DFT results

LDA run on (La, Ta)-codoped t-Hf₀.₅Zr₀.₅O₂ (P42/nmc) with dopants on 12.5% and 12.5% of cation sites, respectively, unstressed, disorder represented by a single Hf₁₂Zr₁₂La₄Ta₄O₆₄ quasirandom cell (remark: not checked against measurements; the tetragonal cell is distorted, and is tetragonal only on average; the atoms moved further after the cell was relaxed, which leaves some stress) finished: min(a_pc, b_pc, c_pc) = 5.100 angstrom, b_pc (a_pc ≤ b_pc ≤ c_pc) = 5.110 angstrom, longest edge of the pseudocubic cell = 5.145 angstrom
HSE06 run on ZnGaInO₄ [P2/m], Hg substituting for Ga, ordered cations, spin moment of 0 μB in the +1 charge state and 1 μB in the 0 charge state (remark: such values missed their lab check) finished: free-to-bound emission linewidth at 0 K (electron capture in charge state +1) = 0.50 eV
transition-state theory on ωB97M-V//r2SCAN+rVV10 run on amorphous Al₂O₃ with 7.2 OH/nm², reaction [C2H3O2]* + Ru(tmm)(CO)3 → [C2H3O2]Ru(tmm)(CO)2* + CO (Ru(tmm)(CO)3 = tricarbonyl(trimethylenemethane)ruthenium) at a full inhibitor layer of acetic acid (bound by AcOH + OH* → C2H3O2* + H2O; 5.4 per nm²), surface cell area 1.11 nm², p = 10 Pa (remark: not checked against measurements; an unconfirmed saddle; one patch of a glass that a learned potential made; the reference layer relaxed to a lower form; the slab has a lower form; with estimated vibrations) finished: Arrhenius activation energy at 250 °C, relative to the adsorbed state = 1.52 eV, log10 of the rate constant from the adsorbed state in s⁻¹ at 250 °C = -2.7, log10 of the back-reaction rate constant in s⁻¹ at 250 °C = 5.6, log10 of the probability of reaction per gas-surface collision at 250 °C = -15.6
CCSD(T)//PBE0-D3(BJ) run on gas-phase reaction SnI4 → SnI3 + I finished: bond dissociation enthalpy at 298 K = 221.4 kJ/mol
r2SCAN with HSE06 band edges run on Al₇InN₈ [Cm], B substituting for Al, chemically ordered alloy, 4b position with a first shell of 4 N at a mean radius of 1.89 Å, each μ fixed at its elemental-phase value (remark: not checked against measurements) finished: formation energy (E_F = E_g/2) = 2.58 eV, favoured charge state with the Fermi energy at the middle of the band gap = 0.00 e
r2SCAN run on amorphous In-Ga-Zn oxide (In:Ga:Zn = 2:2:1), O atom (bonded to 1 In, 1 Ga and 1 Zn; 3.68 Å from the defect) at interstitial H (charge +1; as a hydroxyl; nearest metals In at 2.6 Å, In at 2.8 Å, In at 2.9 Å, In at 3.0 Å and Ga at 3.1 Å) (remark: not checked against measurements; a learned potential made the glass; without the cell's charged background, about 0.2 eV higher per unit of positive charge; with the core hole its sign may differ) finished: initial-state contribution to the O 1s binding energy shift from the average over O atoms in the defect-free film = 0.60 eV, ΔE_B(O 1s, initial state) with respect to the same site in the defect-free cell = 0.43 eV
rev-vdW-DF2 run on CH₂ surface species on an MoSi₂(112) slab (tetragonal, Si-terminated) finished: sum of net atomic Bader charges over the adsorbate = -1.21 e, Δφ on adsorption at 1.24 nm² per adsorbate = -0.15 eV, upper end of the adsorbate's harmonic vibrational spectrum = 3010 cm-1
ωB97X-D3(BJ) run on MoOCl₄ + NH₃ → Mo(NH₂)(OH)Cl₄ (addition, gas phase) finished: entropy change from separated reactants to the transition state on the singlet potential energy surface at 298 K and 1 bar = -146.0 J/(mol K), vibrational zero-point component of Δ‡H on the singlet PES referenced to the separated reactants = -0.3 kJ/mol
r2SCAN+rVV10 run on Mo(110) bearing 0.9 terrace F per nm², etch step *Mo + *F → MoF(g) (the Mo is an adatom, and takes F from the terrace), 1.12 nm^2 surface supercell finished: Bader charge on the reacting F atom in the transition state = -0.74 e
r2SCAN + a Boltzmann size-effect model run on L12 Ni₃Si, (001) single crystal, transport along [100], fully diffuse surface scattering (p = 0) (remark: not checked against measurements; its bulk resistivity comes from a calculation that missed its lab check) finished: 295 K resistivity of a square nanowire, 5 nm × 5 nm cross-section = 72.0 μΩ-cm, 295 K resistivity of a square nanowire, 10 nm × 10 nm cross-section = 54.3 μΩ-cm, 295 K resistivity of a square nanowire, 20 nm × 20 nm cross-section = 44.9 μΩ-cm
r2SCAN with a full core hole run on amorphous indium gallium zinc oxide with an atomic ratio of In:Ga:Zn = 1:3:6, O atom (neighbours Ga at 1.84 Å (which has 4 O), Zn at 1.93 Å (4 O), Zn at 1.97 Å (4 O), Zn at 2.39 Å (5 O)), non-defective cell, melt-quench realization 1, spectrum broadened by 1 eV, photon energies calibrated using the experimental ZnO peak (remark: such values missed their lab check; a learned potential made the glass) finished: O K-edge absorption onset at a cross section of 0.25 Mb = 532.55 eV, normalized first moment of the O K-edge XAS spectrum over 528–548 eV = 538.51 eV, position of the 1st of 2 absorption peaks at the O K edge = 534.7 eV, energy position of oxygen K-edge XANES peak 2 of 2 = 538.0 eV
r2SCAN run on V_O defect in amorphous Ga-Zn oxide, Ga/Zn = 5/1, sample #1 (174 atoms), Fermi level at the CBM, relative to ½O₂ (remark: a learned potential made the glass; not checked against measurements) finished: E_f at the most stable site (q = 0) = 2.91 eV
HSE06 ΔSCF on r2SCAN geometries run on Si, substitutional Sn paired with substitutional Te, charge +2, atom: Te with 3 Si at 2.60 Å and 1 Sn at 2.83 Å, part of the defect (remark: such values missed their lab check, which had only other elements; one k-point can split like atoms by about 0.3 eV) finished: Te 3d core-level shift with respect to Te_Si in the +2 charge state = -0.21 eV
LAK on r2SCAN geometries run on amorphous InGaO_x (In/Ga = 1/5), O atom (bonded to 1 In and 2 Ga; 2.89 Å from the defect) at an O vacancy (charge +2; the missing O was bonded to 4 Ga; nearest metals Ga at 2.2 Å, Ga at 2.2 Å, Ga at 2.5 Å, Ga at 2.7 Å and Ga at 3.5 Å) (remark: such values missed their lab check; a learned potential made the glass) finished: C_Q (e²qQ/h) of ¹⁷O = 5.37 MHz
r2SCAN+rVV10//rev-vdW-DF2 run on the reaction 3 MoCl4(g) + SiCl4(g) + 8 H2(g) → Mo3Si(s) + 16 HCl(g) (remark: this method missed its lab check, putting depositions too far uphill) finished: reaction energy without zero-point or thermal corrections = 4.27 eV, free energy change of the reaction at 200 °C, 1 bar of each gas = 1.78 eV, free energy change of the reaction at 300 °C, 1 bar of each gas = 1.25 eV, free energy change of the reaction at 400 °C, 1 bar of each gas = 0.73 eV
optB88-vdW//r2SCAN+rVV10 run on amorphous HfO2 with 6.7 OH per nm², reaction TiCl4 → TiCl3* + Cl*, 1.19 nm² cell (remark: r2SCAN+rVV10 missed its lab check on barriers; a lower path may exist; a proton moves first, over the path's highest saddle; one patch of a glass that a learned potential made; other bonds change too) finished: transition-state energy (relative to the separated reactants, after a proton's move) = -1.37 eV